First-principles data

crystal; case; method; average Born effective charge of N perpendicular to the c axis [e]; average Born effective charge of N along the c axis [e]
wurtzite GaN with Mg on 16.7% of the cation sites and Ti on 16.7% of the cation sites; (0001) film at 0% biaxial strain, one quasi-random Ga32Mg8Ti8N48 cell; r2SCAN+rVV10; -2.72; -2.87